| crystal | space group | functional | calculated direct band gap [eV] | calculated fundamental gap including spin–orbit effects [eV] |
|---|---|---|---|---|
| Cs2PdTeO6 | P-3m1 | DFT-r2SCAN | 2.73 | 2.47 |